DFT results

[PBEsol ΔSCF on r2SCAN+rVV10 geometries] bare Cu(111), Br atom (bonded to 3 Cu of the surface; one of 2 alike) of reacted Br2 (split into 2 × Br (on Cu)), coverage 1.14 per nm² (remark: other products may be lower): BE(Br 3d5/2) relative to the Fermi edge with single-line experimental calibration = 68.78 eV
[r2SCAN ΔSCF on r2SCAN+rVV10 geometries] hydroxylated m-HfO2(-111) with terminal and bridging OH coverages of 2.3 and 2.3 nm⁻², Br atom (bonded to Hf of the surface; accepting 2 H bonds from O) of reacted HBr (split into Br (on Hf) and H (on O)), θ = 0.76 nm⁻² (remark: its lab check passed, but had no case like this; other products may be lower): Br 3d5/2 core-electron binding energy (CEBE) from the adsorbate-free substrate's vacuum level on a scale anchored to one measured line = 73.75 eV
[r2SCAN ΔSCF on r2SCAN+rVV10 geometries] bare β-Si3N4(0001), Br atom (bonded to Si of the surface) of reacted HBr (split into Br (on Si) and H (on N)), coverage 0.67 per nm² (remark: its lab check passed, but had no case like this; the surface is metastable, as it has a lower form; other products may be lower): Br 3d5/2 core-electron binding energy (CEBE) from the adsorbate-free substrate's vacuum level on a scale anchored to one measured line = 75.01 eV
[PBEsol ΔSCF on r2SCAN+rVV10 geometries] clean Ru(0001), Br atom (bonded to 3 Ru of the surface) of reacted HBr (split into Br (on Ru) and H (on Ru)), θ = 0.99 nm⁻² (remark: other products may be lower): BE(Br 3d5/2) relative to the Fermi edge with single-line experimental calibration = 69.40 eV
[r2SCAN ΔSCF on r2SCAN+rVV10 geometries] bare Si(100) in the p(2×2) buckled-dimer reconstruction, Br atom (bonded to Si of the surface) of reacted SiBr4 (split into Br3Si (on Si) and Br (on Si)), θ = 0.85 nm⁻² (remark: its lab check passed, but had no case like this; other products may be lower): Br 3d5/2 core-electron binding energy (CEBE) from the adsorbate-free substrate's vacuum level on a scale anchored to one measured line = 74.17 eV
[PBEsol ΔSCF on r2SCAN+rVV10 geometries] hydroxyl-terminated α-Al2O3(0001) at a bridging OH coverage of 15.3 nm⁻², Br atom (in Br3Hf; bonded to Hf; accepting an H bond from O; Br-Hf 2.56 Å; one of 2 alike) of the adsorbed product of the step O-H* + HfBr4 → O-HfBr3* + HBr, θ = 0.73 nm⁻² (remark: its lab check passed, but had no case like this; the product may have lower forms): Br 3d5/2 core-electron binding energy (CEBE) from the adsorbate-free substrate's vacuum level on a scale anchored to one measured line = 73.10 eV
[r2SCAN ΔSCF on r2SCAN+rVV10 geometries] clean Rh(111), Br atom (bonded to 3 Rh of the surface) of reacted HBr (split into Br (on Rh) and H (on Rh)), θ = 1.01 nm⁻² (remark: other products may be lower): BE(Br 3d5/2) relative to the Fermi edge with single-line experimental calibration = 69.08 eV
[HSE06 ΔSCF on r2SCAN+rVV10 geometries] dehydrated amorphous SiO2 surface exposing strained silicon atoms and bearing 1.4 free OH groups per square nanometer, Br atom (in Br3Hf; bonded to Hf; one of 2 alike) of reacted HfBr4 (split into Br3Hf (on O and Si) and Br (on Si)), θ = 0.69 nm⁻² (remark: its lab check passed, but had no case like this; one small patch, and a learned potential made the glass; the surface is metastable, as it has a lower form; other products may be lower): Br 3d5/2 core-electron binding energy (CEBE) from the adsorbate-free substrate's vacuum level on a scale anchored to one measured line = 74.53 eV
[RPBE ΔSCF on r2SCAN+rVV10 geometries] p(2×2)-O/Ir(111) (0.25 ML, fcc hollow), Br atom (bonded to 2 Ir of the surface; accepting an H bond from O) of reacted HBr (split into Br (on Ir) and H (on O)), θ = 0.98 nm⁻² (remark: other products may be lower): BE(Br 3d5/2) relative to the Fermi edge with single-line experimental calibration = 68.83 eV